Compound	Space group	Case	Theory	Mean outward shift of the defect site's first shell of neighbours [Å]	Largest shift of a host atom [Å]
Al2C	P63/mmc	neutral C vacancy, 54-atom cell	r2SCAN meta-GGA	0.089	0.095
Bi<sub>2</sub>FeBa<sub>3</sub>O<sub>9</sub>	P-3m1, No. 164	neutral V<sub>O</sub> center (next to 2 Bi), 30-atom cell	r2SCAN meta-GGA	-0.164	0.371